Q: What does DFT (PBE) give for SrLuInBr6 (P-31c, #163)?
A: The net spin moment is 0.00 Bohr magnetons per atom.

Q: What does DFT (PBE) give for AgF3 (Cmmm)?
A: The net spin moment is 0.00 Bohr magnetons per atom.

Task: estimate the DFT (PBEsol) result for ZrVP (Pnma, #62).
Answer: net spin moment 0.00 Bohr magnetons per atom

Q: What does r2SCAN meta-GGA give for NaAl3Ge2O9 (P-3, #147)?
A: The net spin moment is 0.00 Bohr magnetons per atom.